Computed values

Q: What does r2SCAN give for TiF (space group P63/mmc) (at 10 GPa) (remark: doubtful: it includes the strain energy of another functional's geometry)?
A: The enthalpy relative to the P42/mmc structure is 45.77 meV/atom.